First-principles data

the learned potential PET-OMATPES, at its own relaxed structure and not DFT's gives YNiTe in #129 a volume in a learned potential, at its own relaxed structure of 20.11 Å³ per atom, a formation energy in a learned potential, at its own relaxed structures of -0.799 eV per atom and an energy above rivals in a learned potential, at its own relaxed structures of 327 meV per atom. r²SCAN gives D022 TiAl3 in I4/mmm a resistivity at 300 K of 9.6 μΩ cm. As measured, TiAl3 (I4/mmm) has a resistivity of 20 μΩ cm (film, approximate value).